## Ti-alloyed polar Pca2₁ Hf$_{0.5}$Zr$_{0.5}$O$_{2}$ with Ti on 6.25% of cation sites, (001) film, -2% biaxial strain, Hf$_{15}$Zr$_{15}$Ti$_{2}$O$_{64}$ SQS cell, homogeneous polarization switching with polar and spacer layers interchanged
DFT-r2SCAN results
remark: not checked against measurements
transition-state energy for polarization switching, relative to the initial polar state: 66.9 meV per formula unit
relative energy of the reversed state (initial state = 0, dopants not redistributed): 0.1 meV per formula unit
spontaneous polarisation along c, taken as half the switched charge: 59.4 μC/cm²

## amorphous indium gallium oxide with an atomic In:Ga ratio of 3:1, O atom (neighbours Ga at 1.86 Å (which has 3 O), In at 2.21 Å (6 O), In at 2.27 Å (5 O); 3.04 Å from the defect) at an O vacancy (charge +1; the missing O was bonded to 2 In and 1 Ga; nearest metals Ga at 1.8 Å, In at 2.5 Å, In at 2.6 Å, Ga at 2.9 Å and In at 3.6 Å)
DFT-r2SCAN results
remark: a learned potential made the glass; it may ionize in a larger cell; this form is never the stable one in HSE06
s-projected atomic spin population (PAW sphere): 0.005 electrons
on-site p spin magnetisation within the PAW radius: 0.057 electrons

## a-SiO$_{2}$ (4.1 OH/nm²), reaction Ru(tmm)(CO)3 → Ru(tmm)(CO)2* + CO (Ru(tmm)(CO)3 = tricarbonyl(trimethylenemethane)ruthenium) at a full inhibitor layer of acetic acid (bound by AcOH + OH* → C2H3O2* + H2O; 3.4 per nm²), cell footprint 1.45 nm², gas pressure set to 10 Pa
transition-state theory on ωB97M-V//r2SCAN+rVV10 results
remark: not checked against measurements; from a constrained structure, not a true saddle; one patch of a glass that a learned potential made; the constraint may raise the top; the slab has a lower form; with estimated vibrations
log k (base 10, k in s⁻¹) for the surface reaction from the adsorbed state at 250 °C: -4.1

## oxygen vacancy (V_O) close to the interface between amorphous HfO$_{2}$ and amorphous InGaZn$_{4}$O$_{7}$, 0.8 Å into the amorphous HfO2 from interface 2, total charge +2, reaction: H in the O vacancy + H on a nearby anion → the vacancy + H2
HISS results
remark: one path at one site in one model; the reactants have a lower arrangement; the products have a lower arrangement; not checked against measurements
energy of the final state relative to the initial state: 0.14 eV

## beta-Si$_{3}$N$_{4}$, carbon replacing silicon (C$_{Si}$), charge -3, spin 1/2, about C1 symmetry, nucleus: Si with 4 N at 1.71 to 1.74 Å, 2.53 Å from the atom with the most spin
DD-PBE0 on HSE06 geometries results
remark: this charge is never the stable one
net unpaired spin inside the atomic Voronoi polyhedron: 0.022 electrons

## non-crystalline In–Ga–Zn oxide with [In]:[Ga]:[Zn] = 5:1:6, O atom (bonded to 3 In and 1 Zn; 2.58 Å from the defect) at an O vacancy holding two H (charge +2; as one H on metal and a hydroxyl; the missing O was bonded to 1 In, 1 Ga and 1 Zn; nearest metals Zn at 1.7 Å, Ga at 2.0 Å, In at 2.8 Å, Zn at 3.3 Å and Zn at 3.3 Å)
DFT-r2SCAN results
remark: such values missed their lab check; a learned potential made the glass; the sign means little, as η is near 1
¹⁷O quadrupole coupling C_Q (eQV_zz/h): 1.14 MHz
electric-field-gradient (EFG) asymmetry η: 0.94

## elementary step CH$_{2}$CHCHCH* + * → CHCHCHCH* + H* on θ-CuAl$_{2}$(001) with Al termination
rev-vdW-DF2 results
remark: not checked against measurements
energy change of the surface reaction, each species adsorbed on its own: 0.65 eV

## hydroxylated (0001) surface of α-Al$_{2}$O$_{3}$ with a bridging OH density of 15.3 nm⁻², C atom (in C3H9HfO3; bonded to 3 H and O; one of 3 alike) of the adsorbed product of the step O-H* + Hf(OMe)4 → O-Hf(OMe)3* + MeOH, adsorbed at an areal density of 0.73/nm²
r2SCAN+rVV10 results
remark: the product may have lower forms
bond distance R(C–H): 1.10 Å
bond distance R(C–O): 1.40 Å
z − z(top heavy atom of the adsorbate-free surface): 3.5 Å

## elementary step NH* → H* + N* on C49-TiSi$_{2}$(021) with Si termination (cell axes a < c < b)
harmonic transition-state theory on RPBE//rev-vdW-DF2 results
log10 k$_{fwd}$ (s⁻¹) at 200 °C: 0.3
log10 k$_{fwd}$ (s⁻¹) at 300 °C: 2.6
log10 k$_{fwd}$ (s⁻¹) at 400 °C: 4.2
log10 of the reverse rate coefficient in s⁻¹ per surface site at 300 °C, for unit coverages of the reacting species: 1.5

## rhombohedral Sb$_{2}$Te$_{3}$, iodine replacing tellurium (I$_{Te}$), at the 6c position, 3 × Sb at ⟨d⟩ = 3.00 Å
DFT-HSE06 results
remark: a further charge may be stable; this method missed its lab check
maximum stable charge state: 1 e
lower end of the stable charge-state range: 0.00 e

## CH$_{2}$CH(O)CHCH* + O* → CH$_{2}$CH(O)CHC* + OH* on Ir(111)
harmonic transition-state theory on r2SCAN+rVV10//rev-vdW-DF2 results
remark: the same calculation in rev-vdW-DF2 missed its lab check on barriers
200 °C forward rate constant per site at unit coverages, log10(k/s⁻¹): 0.7
300 °C forward rate constant per site at unit coverages, log10(k/s⁻¹): 2.9
400 °C forward rate constant per site at unit coverages, log10(k/s⁻¹): 4.4
log10 of the reverse rate coefficient in s⁻¹ per surface site at 300 °C, for unit coverages of the reacting species: 1.6

## interstitial fluorine in the asymmetric Σ75 52.2° grain boundary (3 $\bar{4}$ 0)/(2 $\bar{1}$1 10) of body-centred cubic molybdenum, site ranked 16 of 129 by stability with a machine-learned interatomic potential (1 = most stable), 0.67 solute atoms/nm²
RPBE results
remark: not checked against measurements
ΔE$_{seg}$ (reference: solute at its most stable site in bulk Mo, negative = favourable): -2.33 eV